At the r²SCAN level, a (101)-oriented Tb2Ni2Zn surface [Immm] (half a layer of Zn termination above Tb) shows a workfunction of 2.98 eV.